[DFT (r2SCAN)] In2PbBr2I2 (C2/m), +1.6% biaxial strain in the (100) plane: calculated bandgap energy = 1.76 eV